Calculations on ZrTiSnSiO8 (I-4m2) with DFT-PBE (remark: doubtful: the cell and its end members may not have kept one structure) yield a mixing energy relative to Zr2SnSiO8 and Ti2SnSiO8 in the I-4m2 structure of 34.92 meV per atom. With DFT-PBE, we obtain for a (10-10)-oriented surface of indium gallium aluminum oxide InGaAl2O6 (P-3m1) (5.5 Å film) an ionization energy of 6.27 eV. With DFT-PBE, we obtain for a (100)-oriented surface of gadolinium ruthenium palladium silicide GdRuPdSi2 (I-4m2) (6.1 Å film) a surface energy of 1.75 J/m2. Calculations on the L10 PdNi(110) surface (7.5 Å film) with RPBE yield a N(E) within ~0.2 eV of E_F of 1.733 states/eV per atom, a degree of spin polarisation around E_F of -76.77 % and a largest local spin magnetic moment μ_spin of 0.939 μB. With DFT (LDA), we obtain for Ca1 F12 Mg7 O2 (Pm) (remark: doubtful: the cell isn't fully relaxed) an average volume per atom of 10.6 Å³ per atom. Calculations on phosphorus on the oxygen site (P_{O}) (site 1 of 3) in tantala (Ta2O5) (Cmmm) (10% P) with HSE03 (remark: doubtful) yield a net μ_spin per cell of 0.111 μB and a largest local spin magnetic moment μ_spin of 0.032 μB. Calculations on niobium on the tungsten site (Nb_{W}) (next to 6 Te) in Se1 Te1 W1 (P-6m2) (under -0.5% of biaxial strain in the (0001) plane, 1 in 8) with rev-vdW-DF2 yield a lattice parameter along the a axis of 3.398 angstrom, a cell parameter along the c axis of 13.72 angstrom, a mean dopant–neighbour distance over the 6 closest atoms of 2.771 angstrom and a relative change in volume per atom of 0.556 %. Calculations on the Cd1 S4 Se1 Zn4(11-20) surface (R3m) (3.9 Å film) with DFT-PBEsol yield a surface energy of 0.37 J/m2. With DFT-PBE, we obtain for the indium gallium aluminum phosphide InGa2AlP4 (Cm) a minimum interatomic distance of 2.360 angstrom. Calculations on a 2D slab of 1T-hafnium diselenide (2 layers) with PBE+D3(BJ) yield an ionization energy of 5.44 eV. With DFT (r2SCAN), we obtain for Al2PAs (R3m) a lattice parameter along the a axis of 3.940 angstrom and a cell parameter along the c axis of 19.31 angstrom. With DFT (LDA), we obtain for Mn1 P2 S6 Sn1 (C2) a direction-averaged hole mass m_h (harmonic mean) of 0.969 m0 and a largest local spin magnetic moment μ_spin of 4.051 μB. With DFT-PBE, we obtain for As1 Mo1 P1 (Cmc2_1) a N(E) within ~0.2 eV of E_F of 0.178 states/eV per atom. With hybrid DFT (HSE06), we obtain for tetragonal NaTaO3 (P4/mbm) a calculated E_g of 3.71 eV. In experiments on NaTaO3 (perovskite), the band gap is 4.0 eV (undoped photocatalyst). Calculations on Cs3OI (P63/mmc) with HSE06@PBE yield a calculated E_g of 2.93 eV. Calculations on a neutral W-on-Mo antisite in WMoGe2Si2 (C2/m) (36-atom cell, from the pure elements) with PET-OMat-S (machine-learned potential) yield an E_form of 0.51 eV.